According to rev-vdW-DF2, HCHO adsorbed on the Mo(110) surface precovered with 8.9 × 10^14 Cl atoms/cm² (1.12 nm² surface supercell) (remark: this method missed its lab check on clean surfaces; the layer rearranges into a higher form than its reference, and a lower one may exist) has a ΔE_ads (negative for stable adsorption) of -0.69 eV and a change in adsorption energy relative to the clean surface (positive = weaker binding) of 1.71 eV.
At the HSE06-D3//r2SCAN+rVV10 level, MoCl5 on GaN(0001), top Ga atoms three-quarters NH2-terminated and one-quarter NH3-terminated (intact molecule, surface coverage 0.95 nm^-2) (remark: not checked against measurements; the gap nearly closes, so it's sensitive to the cell and method; the slab has an unscreened polarization field) shows a binding energy to the surface (negative if bound) of -0.66 eV.
At the HSE06-D3//r2SCAN+rVV10 level, Si2H6 adsorbed on bare rutile TiO2(110) (coverage 0.87 per nm², intact) (remark: not checked against measurements; depends on the slab's thickness; at best metastable, as a reacted form is lower in r2SCAN+rVV10) shows a binding energy to the surface (negative if bound) of -0.87 eV.
At the ωB97M-V//r2SCAN+rVV10 level, MoCl5 adsorbed on α-cristobalite SiO2(101) with 4.9 F per nm² (coverage 0.61 per nm², intact) (remark: not checked against measurements) shows a binding energy to the surface (negative if bound) of -0.56 eV.
According to optB88-vdW//rev-vdW-DF2, I adsorbed on the Ru(0001) surface with 1.9 preadsorbed EtCp ligands per nm² (1.59 nm² surface supercell) (remark: the same calculation in rev-vdW-DF2 missed its lab check on clean surfaces) has a ΔE_ads (negative for stable adsorption) of -3.52 eV.
At the RPBE-D3//r2SCAN+rVV10 level, CHF3 adsorbed on a bare In0.5Ga0.5As(110) slab (intact molecule, surface coverage 0.69 nm^-2) (remark: the same calculation in r2SCAN+rVV10 missed its lab check; the alloy is an ordered stand-in) shows a binding energy to the surface (negative if bound) of -0.16 eV.
According to rev-vdW-DF2, adsorbed SiH3Cl on CoSi(100) (mixed Co/Si termination, PF3 precoverage 4.3 nm⁻²) (1.17 nm² surface supercell) (remark: this method missed its lab check on clean surfaces; it may split as it lands) has a ΔE_ads (negative for stable adsorption) of -1.08 eV and a change in adsorption energy relative to the clean surface (positive = weaker binding) of 0.48 eV.
According to rev-vdW-DF2, Si2H6 adsorbed on the Rh(111) surface precovered with 9.9 × 10^14 F atoms/cm² (1.01 nm² surface supercell) (remark: this method missed its lab check on clean surfaces; it may split as it lands) has a ΔE_ads (negative for stable adsorption) of -2.14 eV.
At the RPBE//rev-vdW-DF2 level, Al(CH3)2Cl(ads) on Al3Ta(110) with Al termination and a precoverage of 17.2 Al/nm² (1.4 nm² surface supercell) (remark: the same calculation in rev-vdW-DF2 missed its lab check on clean surfaces) shows a ΔE_ads (negative for stable adsorption) of -0.18 eV and a change in adsorption energy relative to the clean surface (positive = weaker binding) of 0.44 eV.
At the RPBE//rev-vdW-DF2 level, NH3 adsorbed on Al/Cu-terminated η2-CuAl(001) (axes b < c < a) (remark: the same calculation in rev-vdW-DF2 missed its lab check) shows a ΔE_ads (negative for stable adsorption) of -0.74 eV.
At the RPBE//rev-vdW-DF2 level, Ni(CO)4 adsorbed on Ni-terminated δ-Ni2Si(100) (axes b < a < c) precovered with 4.8 I per nm² (1.05 nm² surface supercell) (remark: the same calculation in rev-vdW-DF2 missed its lab check on clean surfaces; the layer rearranges into a higher form than its reference, and a lower one may exist; it may split as it lands) shows a ΔE_ads (negative for stable adsorption) of 0.33 eV.
At the r2SCAN+rVV10//rev-vdW-DF2 level, CO adsorbed on Si-terminated MnP-structured RhSi(011) (b < a < c) precovered with 15.2 Si nm⁻² (1.58 nm² surface supercell) (remark: the same calculation in rev-vdW-DF2 missed its lab check on clean surfaces; the surface itself rearranges) shows a ΔE_ads (negative for stable adsorption) of -0.76 eV and a change in adsorption energy relative to the clean surface (positive = weaker binding) of 0.55 eV.
According to rev-vdW-DF2//r2SCAN+rVV10, SiH3(NMe2) adsorbed on bare amorphous HfO2 (intact molecule, surface coverage 0.84 nm^-2) (remark: not checked against measurements; one small patch, and a learned potential made the glass) has a binding energy to the surface (negative if bound) of -1.77 eV.
According to RPBE//rev-vdW-DF2, Br-precovered (8.8 atoms/nm²), Si-terminated C54-TiSi2(111) with adsorbed Si2Cl6 (1.36 nm² surface supercell) (remark: the same calculation in rev-vdW-DF2 missed its lab check on clean surfaces; the surface itself rearranges; the layer rearranges into a lower form than its reference; the search may have missed a lower arrangement of the layer; may include a further rebuilding of the surface; the layer is metastable) has a ΔE_ads (negative for stable adsorption) of 0.33 eV and a change in adsorption energy relative to the clean surface (positive = weaker binding) of -0.05 eV.
According to HSE06-D3//r2SCAN+rVV10, hydroxylated wurtzite ZnO(10-10) with 3.0 terminal OH, 3.0 bridging OH and 3.0 H2O per nm², with GeH4 adsorbed (intact molecule, surface coverage 0.75 nm^-2) (remark: not checked against measurements) has a binding energy to the surface (negative if bound) of -0.34 eV.
According to r2SCAN+rVV10//rev-vdW-DF2, atomic Cl adsorbed on Ni/Si-terminated NiSi(111) precovered with 1.9 dmap per nm² (1.54 nm² cell, dmap: 1-dimethylamino-2-propoxide) (remark: the same calculation in rev-vdW-DF2 missed its lab check on clean surfaces; the layer has a lower arrangement that the search missed) has a ΔE_ads (negative for stable adsorption) of -4.02 eV.
At the rev-vdW-DF2 level, NH3 adsorbed on Ir(111) precovered with 2.9 CH2CHCH2 per nm² (1.03 nm² cell) (remark: this method missed its lab check on clean surfaces) shows a ΔE_ads (negative for stable adsorption) of -0.80 eV and a change in adsorption energy relative to the clean surface (positive = weaker binding) of 0.51 eV.
According to HSE06-D3//r2SCAN+rVV10, Zn(CH2CH3)2 on a clean NiO(100) slab (intact molecule, surface coverage 0.73 nm^-2) (remark: not checked against measurements; no Hubbard U) has a binding energy to the surface (negative if bound) of -1.22 eV.
According to vdW-DF2, RuCp2 adsorbed on bare WC(0001), ending in W (coverage 1.14 per nm², intact) (remark: the same calculation in r2SCAN+rVV10 missed its lab check; partly dissociated, with a bond stretched by over 18%) has a binding energy to the surface (negative if bound) of -1.59 eV.
At the optB88-vdW//rev-vdW-DF2 level, TaH3Cp2 adsorbed on N-terminated ε-TaN(10-11) (remark: the same calculation in rev-vdW-DF2 missed its lab check; an adsorbate's ring lies on the surface, and has nearly left its metal) shows a ΔE_ads (negative for stable adsorption) of -3.59 eV and a formation energy with Ta(s), CH4(g) and H2(g) as reference states of 7.25 eV.
According to RPBE-D3//r2SCAN+rVV10, EtOH adsorbed on fluorinated bixbyite In2O3(111), with 10.1 F per nm² (intact molecule, surface coverage 0.56 nm^-2) (remark: not checked against measurements; one of several forms of this termination; a bond of the surface opens) has a binding energy to the surface (negative if bound) of -1.15 eV.
According to RPBE//rev-vdW-DF2, Al(Me-amd)(C2H5)2 adsorbed on Al/Ru-terminated RuAl(110) (Me-amd: N,N'-dimethylacetamidinate) (remark: the same calculation in rev-vdW-DF2 missed its lab check) has a ΔE_ads (negative for stable adsorption) of 0.13 eV and a formation energy relative to Al(s), CH4(g), NH3(g) and H2(g) of 7.69 eV.
According to RPBE//rev-vdW-DF2, Mo(C6H6)2* on Si-terminated tetragonal MoSi2(112) with Mo* preadsorbed at 19.4 nm⁻² (1.65 nm² surface supercell) (remark: the same calculation in rev-vdW-DF2 missed its lab check on clean surfaces; the surface itself rearranges; an adsorbed state may be short-lived) has a ΔE_ads (negative for stable adsorption) of -3.63 eV.
At the optB88-vdW//rev-vdW-DF2 level, AlH2I adsorbed on Al-terminated Ni2Al3(10-11) (remark: the same calculation in rev-vdW-DF2 missed its lab check) shows a ΔE_ads (negative for stable adsorption) of -2.55 eV and a formation energy with Al(s), HI(g) and H2(g) as reference states of -2.80 eV.
At the r2SCAN+rVV10 level, Mo(CO)6 adsorbed on Si(100)-(2×1), with one NH2 and one H on each dimer, and every NH2 on the same side of the row (coverage 0.85 per nm², intact) (remark: not checked against measurements) shows a binding energy to the surface (negative if bound) of -0.49 eV.
According to HSE06-D3//r2SCAN+rVV10, MeOH adsorbed on InP(100)-(2×2), ending in P dimers with one H each (intact molecule, surface coverage 0.72 nm^-2) (remark: not checked against measurements) has a binding energy to the surface (negative if bound) of -0.49 eV.
At the r2SCAN+rVV10//rev-vdW-DF2 level, CH4 on tetragonal WSi2(112), Si-terminated, precovered with CH3 (4.8 nm⁻²) (1.24 nm² surface supercell) (remark: the same calculation in rev-vdW-DF2 missed its lab check on clean surfaces) shows a ΔE_ads (negative for stable adsorption) of -0.14 eV and a change in adsorption energy relative to the clean surface (positive = weaker binding) of 0.01 eV.
According to r2SCAN+rVV10//rev-vdW-DF2, TiCpCl3 adsorbed on Al-terminated Al3Ti(110) precovered with 17.1 H per nm² (1.4 nm² cell) (remark: the same calculation in rev-vdW-DF2 missed its lab check on clean surfaces; the layer rearranges into a higher form than its reference, and a lower one may exist; the search may have missed a lower arrangement of the layer) has a ΔE_ads (negative for stable adsorption) of -1.51 eV.
At the RPBE-D3//r2SCAN+rVV10 level, Zn(CH2CH3)2 on a clean GaP(110) slab (intact molecule, surface coverage 0.80 nm^-2) (remark: the same calculation in r2SCAN+rVV10 missed its lab check; at best metastable, as a reacted form is lower in r2SCAN+rVV10) shows a binding energy to the surface (negative if bound) of -0.85 eV.
At the rev-vdW-DF2//r2SCAN+rVV10 level, CoCp(CO)2 adsorbed on bare GaAs(110) (intact molecule, surface coverage 0.74 nm^-2) (remark: the same calculation in r2SCAN+rVV10 missed its lab check) shows a binding energy to the surface (negative if bound) of -0.56 eV.
According to r2SCAN+rVV10//rev-vdW-DF2, adsorbed Al(CH3)2Cl on Al3Sc(111) (mixed Al/Sc termination, CH3 precoverage 8.6 nm⁻²) (1.16 nm² surface supercell) (remark: the same calculation in rev-vdW-DF2 missed its lab check on clean surfaces) has a ΔE_ads (negative for stable adsorption) of -0.69 eV.
At the HSE06-D3//r2SCAN+rVV10 level, aniline adsorbed on hydroxylated monoclinic ZrO2(001), with 7.5 bridging OH per nm² (intact molecule, surface coverage 0.93 nm^-2) (remark: not checked against measurements) shows a binding energy to the surface (negative if bound) of -1.28 eV.